## single Na adatom on Si(100)-(2×1), with one OH and one H on each dimer, and every OH on the same side of the row
r2SCAN+rVV10 results
remark: this method missed its lab check on metal adatoms
adsorption energy from the free atom, in one structure with a surface group's bond to H opened: 0.286 eV